DFT results

According to r²SCAN, trigonal Th₂N₂Se (space group P3̄m1) (substrate: AlN(0001)) has an in-plane strain for the best simple epitaxial match to (0001)-oriented AlN of 23.1 %, a lattice mismatch strain on AlN(0001) (best symmetry-preserving match) of 11.2 % and a minimum matching area on AlN(0001) within 2% lattice mismatch of 59 Å².